Simulation summary

[LDA] tetragonal strontium titanium oxide in #140, Ge at the Ti position (Ge_Ti), sublattice concentration 1/8 (remark: doubtful: it includes the strain energy of another functional's geometry): substitution energy E_sub = 4.34 eV
[OFR2] cinnabar-type cadmium telluride, Rh at the Cd position (Rh_Cd), sublattice concentration 1/12: substitution energy E_sub = 1.51 eV
[vdW-DF3-opt2] NiAs-type SnCu, Au at the Cu position (Au_Cu), sublattice concentration 1/16 (remark: doubtful: it includes the strain energy of another functional's geometry): substitution energy E_sub = -0.26 eV
[BEEF-vdW] Ta2Si (ditantalum silicide) in #140, Mo at the Si position (Mo_Si), sublattice concentration 1/8 (remark: doubtful: it includes the strain energy of another functional's geometry): substitution energy E_sub = 2.96 eV
[MS-B86bl] Sc2InC in #166, Sn at the In position (Sn_In), sublattice concentration 1/7 (remark: doubtful: it includes the strain energy of another functional's geometry): substitution energy E_sub = -0.55 eV
[vdW-DF2] BaTa4O6 in P4/mmm, Sr substituting for Ba, 1 in 4 (remark: doubtful: it includes the strain energy of another functional's geometry): substitution energy E_sub = 0.16 eV
[r2SCAN] Zr2V3Cr in R-3m, Ta substituting for V, 1 in 12: substitution energy E_sub = 0.11 eV
[r2SCAN+rVV10] Ta2Pt3S2Se8 in #2, Sb at the Ta position (Sb_Ta), sublattice concentration 1/4 (remark: doubtful: it includes the strain energy of another functional's geometry): substitution energy E_sub = 2.46 eV